Crystal & Symmetry & System & Method & Remark & Result \\
\hline
Ti2W3C2N3 & P3m1 & neutral W vacancy (site 2 of 3), 40-atom cell, from the pure elements & BLYP & doubtful: it includes the strain energy of another functional's geometry & defect formation energy 2.45 eV \\
TaNi7 & P-6m2 & neutral nickel vacancy (site 2 of 3), supercell of 24 atoms & HSE06 & - & near-Fermi-level density of states (DOS, window half-width ≈ 0.4 eV) 0.671 states/eV per atom \\
SrLaGa2 (010) surface & P21/m & film 6.5 angstroms in thickness & HSE06 & doubtful: it includes the strain energy of another functional's geometry & specific surface energy 0.83 J/m² \\
NiAs-type CoSb & P63/mmc & (11-20) surface, 5.7 Å film & HSE06 & - & near-Fermi-level density of states (DOS, window half-width ≈ 0.4 eV) 0.355 states/eV per atom; spin polarization near the Fermi level 10.90 %; maximum local spin moment 1.834 μB \\
Ru2AlP & Cmcm & - & r²SCAN & - & mean atomic volume 13.5 Å^3/atom \\
Nb2Mo2WAl & Cm & - & PBEsol & - & near-Fermi-level density of states (DOS, window half-width ≈ 0.4 eV) 0.831 states/eV per atom; ΔE_mix vs. C2/m Mo4WAl and C2/m Nb4WAl -1.884 meV per atom \\
MgLaPd2 & R-3m & neutral palladium vacancy, supercell of 64 atoms & HSE06 & - & near-Fermi-level density of states (DOS, window half-width ≈ 0.4 eV) 0.393 states/eV per atom \\
Ru4Al5Ge & Cmmm & - & r2SCAN-L & doubtful: it includes the strain energy of another functional's geometry & E_form -0.60 eV/atom \\
Mn2AlZn & P4/mmm & - & rSCAN & - & magnetic moment 1.73 μ_B/atom \\
Fe3Al4 & C2/m & - & PBEsol & - & near-Fermi-level density of states (DOS, window half-width ≈ 0.4 eV) 0.626 states/eV per atom; spin polarization near the Fermi level -31.86 %; maximum local spin moment 1.934 μB \\
Ga6N5Sb & Pm & neutral copper interstitial defect, supercell of 24 atoms & SOGGA & - & near-Fermi-level density of states (DOS, window half-width ≈ 0.4 eV) 0.104 states/eV per atom \\
La2PdZn & P21/m & - & PET-MAD-S 1.6 (machine-learned potential) & doubtful: it relaxed to a cell whose proportions differ from the given one's by over 8% & G_VRH 11.41 GPa; Hill-averaged Young's modulus 31.88 GPa; Poisson's ratio (Voigt–Reuss–Hill average) 0.397; longitudinal wave velocity of the polycrystalline aggregate 3.072 km/s; v_t (polycrystal) 1.268 km/s; Debye temperature from elastic wave velocities 143.7 K \\